Na2MgCl4 (space group Pbam), ion: Na, by: vacancy, directions: 1 by a learned potential (on structures that it relaxed and DFT didn't) → Em(V_Na) along the lowest-barrier path (MLIP) 0.19 eV